Computed values

According to r2SCAN, Zr₆RuGe₂ (P6̄2m) has a formation enthalpy of -0.6 eV per atom.
According to r2SCAN, GaAlGe (F4̄3m) has a formation enthalpy of 0.2 eV per atom.
According to r2SCAN, Hf₂Ni₆Ge (P3̄m1) has a formation enthalpy of -0.4 eV per atom.
At the r2SCAN level, VNi₉Cu₂ (P4/mmm) shows a formation enthalpy of 0.0 eV per atom.
According to r²SCAN+rVV10, HfBr₂Cl₆ (C2/c) has a formation enthalpy of -1.2 eV per atom.
At the r2SCAN level, Sr₃Au₃Ga₈ (C2/m) shows a formation enthalpy of -0.5 eV per atom.
At the r2SCAN level, LaCrFeP₂ (I4̄m2) shows a formation enthalpy of -0.9 eV per atom.
According to r²SCAN+rVV10, Ba₄Au₂Bi₅ (P2/m) has a formation enthalpy of -0.9 eV per atom.
According to r2SCAN, LaCrMnC₂ (I4̄m2) has a formation enthalpy of -0.1 eV per atom.
According to r2SCAN, Sc₂Co₁₂Si₇ (P6̄) has a formation enthalpy of -0.5 eV per atom.
According to r2SCAN, YScIr (Pnma) has a formation enthalpy of -0.8 eV per atom.
At the r2SCAN level, Ir3Zn (C2/m) shows a formation enthalpy of -0.1 eV per atom.
According to r2SCAN, Hf₂CoB₂ (Cmmm) has a formation enthalpy of -0.8 eV per atom.
At the r²SCAN+rVV10 level, C15H20Cl2NRh (P21/m) shows a formation enthalpy of -0.2 eV per atom.
According to r²SCAN+rVV10, Tl₂GeAs₂Te₆ (P3̄) has a formation enthalpy of -0.1 eV per atom.
At the r2SCAN level, BaCaMg (P4/nmm) shows a formation enthalpy of 0.0 eV per atom.
According to r²SCAN+U, CaCu₃Cr₂Sb₂O₁₂ (Pn3̄) has a formation enthalpy of -1.8 eV per atom.
At the r²SCAN+U level, Ac₃Al₂CrO₉ (P3̄m1) shows a formation enthalpy of -3.5 eV per atom.
At the r2SCAN level, Y6Si2AsS3 (C2/m) shows a formation enthalpy of -1.8 eV per atom.
According to r2SCAN, Pd₂CuAu (Fm3̄m) has a formation enthalpy of -0.1 eV per atom.
According to r²SCAN+U, Lu2Fe2O7 (Fd-3m) has a formation enthalpy of -2.5 eV per atom.
According to r2SCAN, Sc₈P₃S₄ (C2/m) has a formation enthalpy of -1.8 eV per atom.
According to r2SCAN, SrCu₂AlSi (Imm2) has a formation enthalpy of -0.3 eV per atom.
At the r2SCAN level, Ag6InGa8 (R-3) shows a formation enthalpy of 0.0 eV per atom.
According to r²SCAN+rVV10, Tl₂S₅ (P2₁2₁2₁) has a formation enthalpy of -0.2 eV per atom.
At the r2SCAN level, Li₁₅Pd₄ (I4̄3d) shows a formation enthalpy of -0.2 eV per atom.
At the r2SCAN level, Pd₂Cu₂Au₅ (P1̄) shows a formation enthalpy of -0.1 eV per atom.
According to r2SCAN, Ca₁₂Zn₆Ga (Im3̄) has a formation enthalpy of -0.2 eV per atom.
According to r²SCAN+U, BaHoFe4O7 (P1) has a formation enthalpy of -2.2 eV per atom.
According to r2SCAN, Ca₃Ce₂TiP₆ (C2/m) has a formation enthalpy of -1.4 eV per atom.
According to r²SCAN+rVV10, Hg₃S₂ICl (C2/m) has a formation enthalpy of -0.4 eV per atom.
At the r2SCAN level, Zr₂NiGe (P2₁/m) shows a formation enthalpy of -0.7 eV per atom.